First-principles data

r2SCAN+rVV10 gives a (11-20)-oriented trigonal Al₃As₂Sb surface (space group P3m1, trigonal) (10.3 Å film) (remark: doubtful: it includes the strain energy of another functional's geometry) a surface energy of 0.82 J/m2.
Buckingham (force field) predicts that a (001)-oriented orthorhombic titanium dioxide surface (space group Pnma, orthorhombic) (13.6 Å film) has a surface energy of 0.74 J/m2. Experiment gives TiO2 (rutile, P42/mnm) a mean surface energy of 2.2 J/m² (calorimetry).
r²SCAN predicts that a (110)-oriented monoclinic CoCu₂ surface (space group C2/m, monoclinic) (9.4 Å film) (remark: doubtful: it includes the strain energy of another functional's geometry) has a surface energy of 2.06 J/m2.
GGA-PBE gives the (10-10) surface of PdAuSn2 (space group P-3m1) (10.8 Å film) (remark: doubtful: it includes the strain energy of another functional's geometry) a surface energy of 0.70 J/m2.